Calculated properties

Within DFT (PBE), CoFeLa2Si2 [P-4m2] (biaxially strained by -0.5% in the (100) plane) is found to have a V/N of 19.9 Å3/atom.